## hafnon (hafnium silicate), interstitial H neighboring a Si-on-Hf antisite defect (H(i)–Si(Hf)), in its lowest form at each charge
DD-r2SCAN results
remark: not checked against measurements
relaxation volume for q = -1, EF at the VBM: 8.7 Å³
ΔV_rel (q = -1, EF = EC): 4.8 Å³
biaxial strain coefficient of the formation energy ((001) plane, tensile strain positive) in charge state -1, Fermi energy at the valence-band maximum: -195 meV/%
strain sensitivity of the defect formation energy under [100] uniaxial tensile stress, signed minimum over orientations (q = -1, Fermi level at VBM): -120 meV/%
max ∂E_form/∂ε for [100] uniaxial stress, tension positive, maximum taken over orientations, charge state q = -1, εF = VBM: -65 meV/%

## 4H-silicon carbide, interstitial N neighboring Ti incorporated on the Si sublattice (N(i)–Ti(Si)), in its lowest form at each charge
r2SCAN meta-GGA results
remark: not checked against measurements
relaxation volume for q = -1, EF at the VBM: 16.9 Å³
ΔV_rel (q = -1, EF = EC): 16.5 Å³
biaxial strain coefficient of the formation energy ((001) plane, tensile strain positive) in charge state -1, Fermi energy at the valence-band maximum: -246 meV/%
strain sensitivity of the defect formation energy under [100] uniaxial tensile stress, signed minimum over orientations (q = -1, Fermi level at VBM): -125 meV/%
max ∂E_form/∂ε for [100] uniaxial stress, tension positive, maximum taken over orientations, charge state q = -1, εF = VBM: -46 meV/%

## wurtzite AlN in P63mc, Hf on Al's site next to a vacancy of N, in its lowest form at each charge
r2SCAN meta-GGA results
remark: not checked against measurements
relaxation volume for q = -1, EF at the VBM: 6.8 Å³
ΔV_rel (q = -1, EF = EC): 0.1 Å³
biaxial strain coefficient of the formation energy ((001) plane, tensile strain positive) in charge state -1, Fermi energy at the valence-band maximum: -229 meV/%
strain sensitivity of the defect formation energy under [100] uniaxial tensile stress, signed minimum over orientations (q = -1, Fermi level at VBM): -117 meV/%
max ∂E_form/∂ε for [100] uniaxial stress, tension positive, maximum taken over orientations, charge state q = -1, εF = VBM: -64 meV/%

## rutile germanium dioxide, interstitial W (W(i)), in the lowest form on its migration path
r2SCAN meta-GGA results
remark: a rival form or path lies close; not checked against measurements
relaxation volume for q = +3, EF at the VBM: 31.0 Å³
ΔV_rel (q = +3, EF = EC): 55.7 Å³